Computed values

Within BEEF-vdW, RuCu2Al4 (space group Cmmm) is found to have a ΔH_f of -0.4 eV per atom.
Within HSE06, Hf₄Pt₃Au (space group #6) is found to have a calculated VBM–CBM gap of 0.0 eV.
Within LC-ωPBE, Cu₃Al₃SiSe₈ (space group #81) is found to have a calculated direct band gap of 7.677 eV.
Within PBEsol, Ni₃Au₂Ga₂ (space group #12) (on the lattice of Pd3Au2Ga2) is found to have a bulk modulus B of 74 GPa.
LaLuAl₂O₆ (space group #123) was studied in PBEsol, where its ΔH_f equals -3.3 eV per atom.
Within LDA, Mg₆S₂Se₃Te (space group #6) (remark: doubtful: it includes the strain energy of another functional's geometry) is found to have a ΔH_f of -1.2 eV per atom.
Within PBEsol, PbHgSe₂ (space group #156) is found to have a calculated direct band gap of 0.522 eV.
Within HSE06, GeS₂ (space group #122) (+1.5% uniaxial strain along [001]) is found to have an average transverse strain of -0.770 %.
CO₂ (space group #167) was studied in HSE06 (remark: doubtful: it includes the strain energy of another functional's geometry), where its ΔH_f equals -1.3 eV per atom.
SrMoO3 (space group Imma) (+4.5% shear strain between [100] and [001]) was studied in PBEsol (remark: doubtful), where its density of electronic states g(E) within roughly 0.2 eV on either side of the Fermi level equals 0.402 states/eV per atom.
Within PBEsol, AgAu₂InSb₂ (space group #115) is found to have a lattice parameter along the a axis of 4.608 Å, a c lattice constant of 6.564 Å, a ρ of 10.25 g/cc and a mean NN distance of 2.828 Å.
NbNi (space group #51) (+2.4% uniaxial strain along [001], other dimensions held) was studied in r²SCAN, where its mean NN distance equals 2.650 Å, its min. Ni–1NN distance equals 2.650 Å and its longest Ni bond length in the first coordination shell equals 2.927 Å.